Crystal; Space group; System; Theory; Remark; Result
SnPt2STe4Se; Cm; -; vdW-DF3-opt1; -; electronic density of states near the Fermi level (within about 0.4 eV) 0.335 states/eV per atom
Ca2Rh3P; R-3m; neutral Ca-on-Rh antisite, 24-atom host supercell, chemical potentials taken from the elemental phases; vdW-DF-C09; doubtful: it includes the strain energy of another functional's geometry; energy of formation 1.75 eV